Q: What does DFT-HSE06 give for Se-site I (site 3 of 5) in ordered GeS0.125Se0.875 in Pm, No. 6 (on 1 of 14 sublattice sites) (remark: doubtful: it includes the strain energy of another functional's geometry)?
A: The substitution energy E_sub is 1.38 eV.

Task: estimate the SevenNet-0 (machine-learned potential) result for Mo-site Zn in A15 Mo3Ge (on 1 of 24 sublattice sites).
Answer: substitution energy E_sub 0.73 eV

Task: estimate the TM result for B-site Ga in cubic BAs (on 1 of 16 sublattice sites) (remark: doubtful: it includes the strain energy of another functional's geometry).
Answer: substitution energy E_sub 0.83 eV

Q: What does DFT-r2SCAN give for Zn substituting for Al (site 1 of 2) in HfZrPd2Cu2Al2 in P-4m2 (1 in 8)?
A: The substitution energy E_sub is 0.76 eV.

Q: What does DFT-r2SCAN give for Zn-site In (site 2 of 2) in ZnRh3 in R-3m, No. 166 (on 1 of 9 sublattice sites)?
A: The substitution energy E_sub is 0.00 eV.

Q: What does DFT (LDA) give for Mg-site In in GaCuLaMg in F-43m, No. 216 (on 1 of 8 sublattice sites) (remark: doubtful: it includes the strain energy of another functional's geometry)?
A: The substitution energy E_sub is -0.19 eV.

Task: estimate the DFT-PBEsol result for Al-site Sn in Al3PtLa2 in R-3m, No. 166 (on 1 of 12 sublattice sites).
Answer: substitution energy E_sub -0.15 eV

Q: What does SevenNet-l3i5 (machine-learned potential) give for Al-site Fe (next to 1 C and 3 N) in Al8C3N4 in R-3m, No. 166 (on 1 of 24 sublattice sites)?
A: The substitution energy E_sub is 2.84 eV.